With DFT (PBEsol), we obtain for gallium diffusion along the Σ5 (210)[001] symmetric tilt grain boundary in fcc copper (remark: the same calculation in r2SCAN missed its lab check) an energy of Ga in the substitutional position above its ground-state configuration there of 0.00 eV, a ΔE(Ga_Cu–V_Cu) vs. the lowest-energy Ga configuration there of 0.28 eV and an energy of interstitial or interstitialcy Ga above the most favourable Ga configuration there of 0.30 eV.
Calculations on a surface Zr atom (bonded to 6 O, and to O of the adsorbate; 1.6 Å below the adsorbate-free surface's top heavy atom) beside intact adsorbed N2O on hydroxylated monoclinic ZrO2(-111) surface (4.5 bridging OH/nm²) (surface coverage 0.75 nm⁻²) with HSE06 ΔSCF on r2SCAN+rVV10 geometries (remark: its lab check passed, but had no case like this; less sure for a transition metal in a compound) yield a Zr 3d5/2 relative binding energy (substrate line set to zero) of -0.19 eV.
With DD-r2SCAN, we obtain for the Sn(In)-W(In) associate in InGaZnO4 (space group P2/m, No. 10) (ordered cations, on the In site with 6 O neighbours (mean 2.19 Å) and the In site with 6 O neighbours (mean 2.19 Å), spin 1 μB at q = +3 and 2 μB at q = +2, metastable configuration at q = +2) (remark: the pair isn't bound at some charges; such values missed their lab check) a full width at half maximum of the emission band at 0 K for hole capture at charge +2 of 0.53 eV.
With binary-encounter-Bethe (BEB) theory on G0W0 levels//ωB97X-D3(BJ), we obtain for gaseous GeMe(NH2)2 (name: diamido(methyl)germanium) (remark: not checked against measurements) an electron energy at the ionization cross section maximum of 69 eV.
With a mean-field microkinetic model on RPBE//rev-vdW-DF2 (worse than guessing on published processes), we obtain for AB-type thermal ALD of Rh on Rh(211) (A = [RhCl(CO)2]2, B = NH3) (doses: 10 Pa for 2 s then 100 Pa for 10 s, with 5 s purges) (remark: this model missed its lab check; every site acts as a step edge in the model; the model has no sink for the precursor's carbon, so any that stays limits growth; no growth of Rh; that may be false, as this functional puts deposition too far uphill; not yet steady) a net growth per cycle of rhodium at a deposition temperature of 100 °C of 0.032 atoms/nm².
Calculations on Pt(Ti) in tetragonal SrTiO3 (charge -1, spin 1/2, about C1 symmetry, nucleus: O with 1 Ti at 1.92 Å, 1 Pt at 2.00 Å and 4 Sr at 2.62 to 2.90 Å, 2.0 Å from the atom with the most spin) with PBEsol on HSE06 geometries (remark: some of the distortion may be the host's own) yield an isotropic part of the ¹⁷O hyperfine tensor of -11.0 MHz, an electron–nuclear dipolar coupling constant T for ¹⁷O (A∥ = A_iso + 2T) of -1.80 MHz, a nuclear quadrupole coupling constant of ¹⁷O of -5.93 MHz and an atomic spin population (Voronoi partitioning) of 0.011 electrons.
Calculations on Co(Mg) in ordered Mg0.75Cd0.25Te (space group P-43m, No. 215) (atomically ordered alloy) with r2SCAN+rVV10 with HSE06 band edges (remark: not converged with the cell's size; spin-orbit coupling matters here, and is left out; less sure for a partly filled d or f shell; a charge may not be stable; the host's gap may be too narrow; this method missed its lab check) yield an ε(0/1+) − Ev of 0.01 eV and a donor ionization energy (0/1+) of 2.74 eV.
Calculations on the Ti(Ga)-V(Ga) associate in monoclinic Ga2O3 (charge +1, spin 1/2, on the Ga site with 4 O at a mean 1.84 Å and the Ga site with 4 O at a mean 1.84 Å, about C2 symmetry, nucleus: Ga with 6 O at 1.91 to 2.09 Å, 4.48 Å from the atom with the most spin, mean of 2 alike) with HSE06 hybrid DFT (remark: the ground state is unsure; may be spin-contaminated; the isotropic part lacks core polarization) yield a ⁶⁹Ga isotropic hyperfine coupling of 33.1 MHz and an axial hyperfine coupling constant b of ⁶⁹Ga (with A∥ = a + 2b) of -0.17 MHz.
With r2SCAN+rVV10, we obtain for the reaction H2(g) + Cl* → H* + HCl(g) (exchange with a surface group; the molecule's H atom bonds to the surface group's Cl atom, and the rest of the molecule stays on the surface) at a surface In atom on otherwise adsorbate-free InN(11-20) surface (H on an adjacent N, 1.40 nm² surface cell) (remark: the saddle covers only part of the step) a q_Bader of the reacting In atom at the TS of 1.53 e and a q_Bader of the reacting Cl atom at the TS of -0.67 e.
With r2SCAN meta-GGA, we obtain for a Zn atom (bonded to 4 O; 2.54 Å from the defect) at interstitial H (charge +1; as a hydroxyl; nearest metals Ga at 2.4 Å, Zn at 2.5 Å, In at 2.6 Å, In at 2.8 Å and Zn at 3.4 Å) in amorphous indium gallium zinc oxide with an atomic ratio of In:Ga:Zn = 1:4:1 (remark: such values missed their lab check; a learned potential made the glass) a nuclear quadrupole coupling constant C_Q of ⁶⁷Zn of 25.1 MHz and an electric field gradient asymmetry parameter of 0.76.
With binary-encounter-Bethe (BEB) theory on G0W0 levels//ωB97X-D3(BJ), we obtain for gaseous InMe(SiH3) (name: methyl(silyl)indium) (remark: this method missed its lab check) a peak electron-impact total ionization cross section (TICS) of 13.2 Å².
Calculations on the surface reaction SiBr3I_ads → SiBr3_ads + I_ads on tetragonal MoSi2(110) terminated by both Mo and Si atoms with rev-vdW-DF2 (remark: this method missed its lab check; the barrier may be too low, as DFT didn't follow the whole path) yield an activation barrier relative to the adsorbed reactant of 0.32 eV and an ETS relative to the gas-phase reactant of -2.44 eV.